{"compound": "gallium arsenide", "system": "defect pair of S on the As site and an As vacancy, net spin 0 μB at charge +2 and 1 μB at charge +1", "method": "DD-r2SCAN", "remark": "one charge is never the lowest (negative U); the pair isn't bound at some charges", "mass-weighted atomic displacement between the relaxed +2 and +1 charge states [amu^½ Å]": 9.02, "maximum ionic displacement between the +2 and +1 charge states [Å]": 0.81}